Simulation summary

An O atom (bonded to 1 In, 1 Ga and 1 Zn; 3.85 Å from the defect) at interstitial H (charge +1; as a hydroxyl; nearest metals Ga at 2.3 Å, In at 2.5 Å, Ga at 2.5 Å, Zn at 2.6 Å and Ga at 2.7 Å) in amorphous InGaZnO4 cooled from the melt at 270 K/ps was studied in r2SCAN (remark: such values missed their lab check; a learned potential made the glass), where its ¹⁷O QCC (C_Q) equals 6.18 MHz and its η_Q equals 0.63. An O atom (bonded to 3 In at 2.07 to 2.15 Å) in a-InGaO (In:Ga = 3:1) (no defects, quench #4) was studied in LAK on r²SCAN geometries (remark: such values missed their lab check; a learned potential made the glass), where its ¹⁷O QCC (C_Q) equals 4.71 MHz. An O atom (bonded to 1 In, 1 Ga and 2 Zn at 1.86 to 2.21 Å) in amorphous In-Ga-Zn oxide (In:Ga:Zn = 3:1:2) (defect-free, quenched sample 2) was studied in LAK on r²SCAN geometries (remark: such values missed their lab check; a learned potential made the glass), where its ¹⁷O QCC (C_Q) equals -3.03 MHz. Within LAK on r²SCAN geometries, an O atom (bonded to 2 In and 1 Zn; to 2 In and 2 Zn without the defect; 3.30 Å from the defect) at an O vacancy (charge +2; the missing O was bonded to 1 In, 1 Ga and 2 Zn; nearest metals Zn at 1.9 Å, In at 2.4 Å, Zn at 2.8 Å, Ga at 2.8 Å and Ga at 3.6 Å) in non-crystalline In–Ga–Zn oxide with [In]:[Ga]:[Zn] = 2:1:1 (remark: such values missed their lab check; a learned potential made the glass; includes a lasting rearrangement of the glass) is found to have a ¹⁷O QCC (C_Q) of 2.88 MHz. An O atom (bonded to 2 In and 2 Zn; 3.77 Å from the defect) at interstitial H (charge -1; as a hydroxyl; nearest metals Zn at 2.3 Å, Zn at 2.3 Å, Zn at 2.5 Å, In at 2.6 Å and Ga at 2.7 Å) in non-crystalline In–Ga–Zn oxide with [In]:[Ga]:[Zn] = 5:1:6 was studied in r2SCAN (remark: such values missed their lab check; a learned potential made the glass; it may ionize in a larger cell; metals trap two of the electrons, and in HSE06 such forms are almost never as stable as charge +1; includes a lasting rearrangement of the glass; the sign means little, as η is near 1), where its ¹⁷O QCC (C_Q) equals 0.92 MHz and its η_Q equals 0.99. Within HSE06 on r²SCAN geometries, an O atom (bonded to 2 In and 1 Ga; 2.06 Å from the defect) at an O vacancy holding two H (charge +2; as one H on metal and a hydroxyl; the missing O was bonded to 3 In and 1 Ga; nearest metals In at 2.1 Å, Ga at 2.1 Å, In at 2.4 Å, In at 2.6 Å and In at 3.3 Å) in a-InGaO (In:Ga = 2:1) (remark: such values missed their lab check; a learned potential made the glass) is found to have a ¹⁷O QCC (C_Q) of 5.51 MHz.